Calculations on NiHfH₃ (space group R-3c, rhombohedral) with r2SCAN meta-GGA yield a magnetization M of 0.00 Bohr magnetons per atom.